Q: What does HSE06 ΔSCF on r²SCAN+rVV10 geometries give for a C atom (bonded to 2 H, N and C; one of 4 alike) of intact adsorbed Zr(NEtMe)4 on clean α-Al2O3(0001) (coverage 0.73 per nm²) (remark: its lab check passed, but had no case like this)?
A: The C 1s XPS peak position on a binding-energy scale zeroed at the adsorbate-free surface's vacuum level and calibrated with one measured line is 290.61 eV.

Q: What does HSE06 ΔSCF on r²SCAN+rVV10 geometries give for a C atom (bonded to H and 2 C; one of 4 alike) of intact adsorbed ScCp3 on α-cristobalite SiO2(101) surface with 4.9 single silanol groups per nm² (coverage 0.61 per nm²) (remark: its lab check passed, but had no case like this; partly dissociated, with a bond stretched by over 18%)?
A: The C 1s XPS peak position on a binding-energy scale zeroed at the adsorbate-free surface's vacuum level and calibrated with one measured line is 288.54 eV.

Task: estimate the HSE06 ΔSCF on r²SCAN+rVV10 geometries result for a C atom (in C4H10AlO; bonded to 3 H and C; one of 2 alike) of reacted AlMe2(OiPr) (split into C4H10AlO (on Si) and CH3 (on Si)) on clean Si(100)-p(2×2) with buckled dimers (coverage 0.85 per nm²) (remark: its lab check passed, but had no case like this; other products may be lower).
Answer: C 1s XPS peak position on a binding-energy scale zeroed at the adsorbate-free surface's vacuum level and calibrated with one measured line 290.41 eV

Task: estimate the HSE06 ΔSCF on r²SCAN+rVV10 geometries result for a C atom (in C2H6HfO2; bonded to 3 H and O; C-O 1.43 Å) of the adsorbed product of the step O-H* + O-Hf(OMe)3* → (O)2Hf(OMe)2* + MeOH (earlier: Hf(OMe)4 monomer binds at O-H and loses OMe as MeOH) on OH-terminated m-HfO2(-111) (terminal OH: 2.3 nm⁻², bridging OH: 2.3 nm⁻²) (coverage 0.76 per nm²) (remark: its lab check passed, but had no case like this; the product may have lower forms).
Answer: C 1s XPS peak position on a binding-energy scale zeroed at the adsorbate-free surface's vacuum level and calibrated with one measured line 290.92 eV

Task: estimate the PBEsol ΔSCF on r²SCAN+rVV10 geometries result for a C atom (in C4H10Ga; bonded to 2 H, C and Ga) of reacted GaEt3 (split into C4H10Ga (on Mo) and C2H5 (on Mo)) on Mo(110) (clean surface) (coverage 0.89 per nm²) (remark: its lab check passed, but had no case like this; other products may be lower).
Answer: C 1s core-level binding energy relative to EF (calibrated against one experimental peak) 283.84 eV

Q: What does PBEsol ΔSCF on r²SCAN+rVV10 geometries give for a C atom (in C2H6N; bonded to 3 H and N; one of 2 alike) of reacted SiMe2(NMe2)2 (split into C4H12NSi (on Al and N) and C2H6N (on Al)) on clean AlN(10-10) (coverage 1.08 per nm²) (remark: its lab check passed, but had no case like this; other products may be lower)?
A: The C 1s XPS peak position on a binding-energy scale zeroed at the adsorbate-free surface's vacuum level and calibrated with one measured line is 290.14 eV.

Task: estimate the r²SCAN ΔSCF on r²SCAN+rVV10 geometries result for a C atom (in C2H7AlN; bonded to 3 H and C) of the adsorbed product of the step N-AlEt2* + NH3 → N-AlEt(NH2)* + C2H6 (earlier: AlEt3 monomer binds at N-H and loses Et as C2H6) on β-Si3N4(0001) slab terminated by 6.0 NH2 and 6.0 NH per square nanometer of surface (coverage 0.67 per nm²) (remark: its lab check passed, but had no case like this; the product may have lower forms).
Answer: C 1s XPS peak position on a binding-energy scale zeroed at the adsorbate-free surface's vacuum level and calibrated with one measured line 289.00 eV

Q: What does RPBE ΔSCF on r²SCAN+rVV10 geometries give for a C atom (in C10H24N3W; bonded to 3 H and C; one of 6 alike) of reacted W(NtBu)2(NMe2)2 (split into C10H24N3W (on Ru) and C2H6N (on Ru)) on Ru(0001) (clean surface) (coverage 0.63 per nm²) (remark: its lab check passed, but had no case like this; other products may be lower; a charge-transfer final state, so the main line may lie higher)?
A: The C 1s core-level binding energy relative to EF (calibrated against one experimental peak) is 285.07 eV.

Task: estimate the PBEsol ΔSCF on r²SCAN+rVV10 geometries result for a C atom (in C8H27MoN4; bonded to 3 H and N; one of 8 alike) of reacted Mo(NMe2)4 (turned into C8H27MoN4 (with H3 from the slab, on O)) on (111) face of TiN with a full O adlayer, one-third H-capped, occupying the positions of the missing next N layer (coverage 1.08 per nm²) (remark: its lab check passed, but had no case like this; an idealized termination; other products may be lower; the hole is probably overscreened in this small cell).
Answer: C 1s core-level binding energy relative to EF (calibrated against one experimental peak) 286.30 eV

Q: What does RPBE ΔSCF on r²SCAN+rVV10 geometries give for a C atom (in C6H15O3Si; bonded to 3 H and C; one of 3 alike) of reacted Si(OEt)4 (split into C6H15O3Si (on W) and C2H5O (on W)) on W(110) (clean surface) (coverage 0.88 per nm²) (remark: its lab check passed, but had no case like this; other products may be lower)?
A: The C 1s core-level binding energy relative to EF (calibrated against one experimental peak) is 284.94 eV.

Task: estimate the PBEsol ΔSCF on r²SCAN+rVV10 geometries result for a C atom (bonded to 3 H and C; 4.0 Å above the adsorbate-free surface's top heavy atom) of intact adsorbed iPrOH on bare NiAl(110) (coverage 1.08 per nm²) (remark: its lab check passed, but had no case like this; the hole is probably overscreened in this small cell; a charge-transfer final state, so the main line may lie higher).
Answer: C 1s core-level binding energy relative to EF (calibrated against one experimental peak) 285.94 eV

Task: estimate the r²SCAN ΔSCF on r²SCAN+rVV10 geometries result for a C atom (bonded to 2 O and C) of intact adsorbed acetic acid on Ir(111) (clean surface) (coverage 0.98 per nm²).
Answer: C 1s core-level binding energy relative to EF (calibrated against one experimental peak) 287.72 eV

Task: estimate the r²SCAN ΔSCF on r²SCAN+rVV10 geometries result for a C atom (bonded to H and 2 C; one of 4 alike) of intact adsorbed MgCp2 on bare Cu(111) (coverage 1.14 per nm²) (remark: its lab check passed, but had no case like this; partly dissociated, with a bond stretched by over 18%; at best metastable, as a reacted form is lower).
Answer: C 1s core-level binding energy relative to EF (calibrated against one experimental peak) 283.81 eV

Task: estimate the PBEsol ΔSCF on r²SCAN+rVV10 geometries result for a C atom (bonded to H, N and C; one of 2 alike) of intact adsorbed pyridine on bare amorphous InGaZnO4 (coverage 0.86 per nm²) (remark: its lab check passed, but had no case like this; one small patch, and a learned potential made the glass).
Answer: C 1s XPS peak position on a binding-energy scale zeroed at the adsorbate-free surface's vacuum level and calibrated with one measured line 291.82 eV

Task: estimate the r²SCAN ΔSCF on r²SCAN+rVV10 geometries result for a C atom (bonded to 3 H and N, and to Ru of the surface; one of 4 alike) of intact adsorbed Ta(NMe2)5 on bare RuAl(110) (coverage 1.00 per nm²) (remark: its lab check passed, but had no case like this; at best metastable, as a reacted form is lower).
Answer: C 1s core-level binding energy relative to EF (calibrated against one experimental peak) 285.05 eV